Simulation summary

NaLiZnO2 (P3m1), -2.4% uniaxial strain along [0001]; DFT-r2SCAN; electron effective mass m* 0.31 m_e
Ir2SbAsS2 (P2_1), +2.25% shear strain between [100] and [010]; DFT-r2SCAN; electron effective mass m* 0.46 m_e
C9H14F6N2O4 (P2_1); HSE06+D3(BJ); electron effective mass m* 7.73 m_e
Ba2SiTeSe3 (P21/m); DFT-r2SCAN; electron effective mass m* 0.61 m_e
Al6Si5 (R-3c), at 5 GPa; SCAN; electron effective mass m* 0.23 m_e
Mg3Cd2S5 (R3m); r2SCAN+rVV10; electron effective mass m* 0.22 m_e
BaTiS3 (barium titanium sulfide) (P3m1); DFT-r2SCAN; electron effective mass m* 1.04 m_e
Ge3Cl4Br2 (P-3m1), on the lattice of Sn3Cl4Br2; SCAN+rVV10; electron effective mass m* 0.66 m_e
C8H8OS2 (P-1), +1% biaxial strain in the (001) plane; HSE06+D3(BJ); electron effective mass m* 4.37 m_e
K2ZrTiO6 (Cm), +0.8% uniaxial strain along [100]; r2SCAN+rVV10; electron effective mass m* 1.64 m_e
Si2ZrGeO8 (I-42m); revTPSS; electron effective mass m* 0.35 m_e
CdMg4S3Te2 (Imm2); HLE17; electron effective mass m* 0.30 m_e
InScB2N4 (I-42m); TASK; electron effective mass m* 0.59 m_e
Rb3KCu2Sb2 (Pm), -3.6% uniaxial strain along [100], other dimensions held; DFT-r2SCAN (remark: doubtful: the cells may differ in a second way, such as a distortion that only some of them made, so their differences needn't come from the stated change); electron effective mass m* 0.47 m_e
Zn2Cd4Se3Te3 (Cm); DFT-HSE06; electron effective mass m* 0.11 m_e
C14H12O8S4 (P-1), -1% biaxial strain in the (001) plane; rVV10 (remark: doubtful); electron effective mass m* 3.43 m_e
C12H16Cl4N2O6Pt (P-1), at 2 GPa; EV93; electron effective mass m* 1.98 m_e
Cs2GeCl2At2 (I4/mmm); TASK; electron effective mass m* 0.34 m_e
C22H18N4O6S2 (P21/c), +0.5% uniaxial strain along [100]; r2SCAN+D3(BJ) (remark: doubtful); electron effective mass m* 5.18 m_e
InSbF6 (C2/m), +1.5% uniaxial strain along [100]; DFT-HSE06; electron effective mass m* 0.49 m_e
BaCu2TiS4 (I222), at 4.5 GPa; DFT-r2SCAN; electron effective mass m* 0.63 m_e
Bi2Ge2O7 (Fd-3m), -1.2% uniaxial strain along [001]; DFT-r2SCAN; electron effective mass m* 0.55 m_e
Cs2N3I (P4/mbm), on the lattice of Cs2N3Br; TASK; electron effective mass m* 0.84 m_e
C4H11NO2S (Pmn2_1), +2.25% shear strain between [100] and [001]; r2SCAN+D3(BJ)-ATM; electron effective mass m* 0.99 m_e